La$_{2}$NiCu$_{3}$Ge$_{4}$ (P-4m2, #115) by DFT-r2SCAN => real part of the dielectric constant at a wavelength of 633 nm -1.3, imaginary part of the dielectric function at 633 nm 15
Ca2MgPd2 (C2/c) by DFT-r2SCAN => real part of the dielectric constant at a wavelength of 633 nm -9.6, imaginary part of the dielectric function at 633 nm 8.9
bismuth-II by r2SCAN+rVV10 => real part of the dielectric constant at a wavelength of 633 nm -23, imaginary part of the dielectric function at 633 nm 19
Nb$_{7}$Mo$_{5}$ (Cmmm, #65) by DFT-r2SCAN => real part of the dielectric constant at a wavelength of 633 nm -3.2, imaginary part of the dielectric function at 633 nm 26
LaRhGa3 (Cmcm) by DFT-r2SCAN => real part of the dielectric constant at a wavelength of 633 nm -0.46, imaginary part of the dielectric function at 633 nm 19
CaLaIn$_{6}$ (P4/mmm, #123) by DFT-r2SCAN => real part of the dielectric constant at a wavelength of 633 nm -23, imaginary part of the dielectric function at 633 nm 20
Zr2Rh5As (Pbam) by DFT-r2SCAN => real part of the dielectric constant at a wavelength of 633 nm 13, imaginary part of the dielectric function at 633 nm 28
EuZn$_{2}$Si$_{2}$ (I4/mmm, #139) by DFT-r2SCAN => real part of the dielectric constant at a wavelength of 633 nm 9.9, imaginary part of the dielectric function at 633 nm 22
Sr2MgAu7 (P-4m2) by DFT-r2SCAN => real part of the dielectric constant at a wavelength of 633 nm -8.0, imaginary part of the dielectric function at 633 nm 10
Ca$_{2}$Au$_{2}$In (Immm, #71) by DFT-r2SCAN => real part of the dielectric constant at a wavelength of 633 nm -15, imaginary part of the dielectric function at 633 nm 7.7
ZrRh4Zn2In (P4/mmm) by DFT-r2SCAN => real part of the dielectric constant at a wavelength of 633 nm 5.7, imaginary part of the dielectric function at 633 nm 23
Zr$_{5}$GeBi$_{2}$ (Pbam, #55) by DFT-r2SCAN => real part of the dielectric constant at a wavelength of 633 nm 2.9, imaginary part of the dielectric function at 633 nm 19
LaYAuSi$_{3}$ (Fmmm, #69) by DFT-r2SCAN => real part of the dielectric constant at a wavelength of 633 nm 6.8, imaginary part of the dielectric function at 633 nm 20
Sc4Ir3Pt (R-3m) by DFT-r2SCAN => real part of the dielectric constant at a wavelength of 633 nm -7.3, imaginary part of the dielectric function at 633 nm 10
BaPt2In2 (P4/nmm) by DFT-r2SCAN => real part of the dielectric constant at a wavelength of 633 nm -9.6, imaginary part of the dielectric function at 633 nm 13
Ba2PtSb2 (C2/m) by r2SCAN+rVV10 => real part of the dielectric constant at a wavelength of 633 nm 4.5, imaginary part of the dielectric function at 633 nm 12
Ba$_{2}$Pt$_{2}$In$_{3}$Sn (Cm, #8) by DFT-r2SCAN => real part of the dielectric constant at a wavelength of 633 nm -1.7, imaginary part of the dielectric function at 633 nm 15
Ti$_{6}$Sn$_{2}$As (P-62m, #189) by DFT-r2SCAN => real part of the dielectric constant at a wavelength of 633 nm -1.4, imaginary part of the dielectric function at 633 nm 14
La$_{2}$Rh$_{4}$ZnGe$_{3}$ (P-4m2, #115) by DFT-r2SCAN => real part of the dielectric constant at a wavelength of 633 nm 0.31, imaginary part of the dielectric function at 633 nm 17
Fe3Ni4Zn (Pmmm) by DFT-r2SCAN => real part of the dielectric constant at a wavelength of 633 nm -5.9, imaginary part of the dielectric function at 633 nm 24
Pa$_{2}$CoC$_{2}$ (I4/mmm, #139) by DFT-r2SCAN => real part of the dielectric constant at a wavelength of 633 nm 10, imaginary part of the dielectric function at 633 nm 18
SrZnAl (Cmce, #64) by DFT-r2SCAN => real part of the dielectric constant at a wavelength of 633 nm -9.4, imaginary part of the dielectric function at 633 nm 5.5
Ni$_{5}$Pt$_{2}$Cu (I4/mmm, #139) by DFT-r2SCAN => real part of the dielectric constant at a wavelength of 633 nm -17, imaginary part of the dielectric function at 633 nm 20
SrLaPdGe$_{2}$ (C2/m, #12) by DFT-r2SCAN => real part of the dielectric constant at a wavelength of 633 nm 3.1, imaginary part of the dielectric function at 633 nm 15
Y$_{3}$Zn$_{4}$Ga$_{2}$ (C2/m, #12) by DFT-r2SCAN => real part of the dielectric constant at a wavelength of 633 nm -5.4, imaginary part of the dielectric function at 633 nm 11
ZrCrP (I4/mmm, #139) by DFT-r2SCAN => real part of the dielectric constant at a wavelength of 633 nm 4.7, imaginary part of the dielectric function at 633 nm 26
NiAsTe (P2$_{1}$/c, #14) by DFT-r2SCAN => real part of the dielectric constant at a wavelength of 633 nm 4.7, imaginary part of the dielectric function at 633 nm 26
SrPdZn$_{2}$Si (Imm2, #44) by DFT-r2SCAN => real part of the dielectric constant at a wavelength of 633 nm -4.2, imaginary part of the dielectric function at 633 nm 17
ZrAu3Zn2 (P-3m1) by DFT-r2SCAN => real part of the dielectric constant at a wavelength of 633 nm -5.2, imaginary part of the dielectric function at 633 nm 18
CaRh2In3 (Cmcm) by DFT-r2SCAN => real part of the dielectric constant at a wavelength of 633 nm -2.9, imaginary part of the dielectric function at 633 nm 14
WPt$_{9}$Zn$_{2}$ (P4/mmm, #123) by DFT-r2SCAN => real part of the dielectric constant at a wavelength of 633 nm -5.4, imaginary part of the dielectric function at 633 nm 48
Ba3Mg2Ag4Zn2 (P-3m1) by DFT-r2SCAN => real part of the dielectric constant at a wavelength of 633 nm -12, imaginary part of the dielectric function at 633 nm 12